r²SCAN run on hexagonal Cu2IN2Sc(11-20) surface in P-6m2, 9.7 Å slab finished: surface energy = 0.4 J/m²
r2SCAN+rVV10 run on orthorhombic LiN3Na2O6(010) surface in Imm2, 10.3 Å slab (remark: doubtful: it includes the strain energy of another functional's geometry) finished: surface energy = 0.3 J/m²
PBE run on rock-salt potassium fluoride(110) surface, 11.3 Å slab (remark: doubtful: it includes the strain energy of another functional's geometry) finished: surface energy = 0.4 J/m²
PBEsol run on ThCr2Si2-type BaP2Zn2(100) surface, 7.9 Å slab finished: surface energy = 0.9 J/m²
PET-OMat-S (machine-learned potential) run on orthorhombic GeNi2Si(010) surface in Pmc21, 5.7 Å slab finished: surface energy = 1.8 J/m²
PET-OMat-S (machine-learned potential) run on tetragonal In3Mg(100) surface in I4/mmm, 11.5 Å slab finished: surface energy = 0.4 J/m²
LDA run on cubic BiPb(001) surface in Fm-3m, 16.0 Å slab (remark: doubtful: it includes the strain energy of another functional's geometry) finished: surface energy = 0.4 J/m²
CHGNet 0.3.0 (machine-learned potential) run on orthorhombic C2PtSi2Sn(010) surface in Imm2, 8.1 Å slab finished: surface energy = 1.2 J/m²